* Sb2Se2Te, freestanding sheet, biaxially strained in plane by +0.8%: HSE06@PBE (remark: doubtful) E_vac − E_VBM 5.66 eV
* MoSSe, freestanding sheet: HSE06@PBE (remark: doubtful) E_vac − E_VBM 6.16 eV
* manganese iron bromide MnFeBr4, freestanding sheet, in-plane uniaxial ε = +4%, ⊥ shortest lattice translation, other dimensions kept constant: r²SCAN E_vac − E_VBM 5.53 eV
* molybdenum sulfide MoS2, freestanding sheet: HSE06@PBE E_vac − E_VBM 6.04 eV